{"compound": "(10-1)-oriented Ba1 La1 O9 Si3 Tl1 surface", "space_group": "Cc", "method": "r2SCAN", "remark": "may be polar", "surface energy [J/m^2]": 0.8}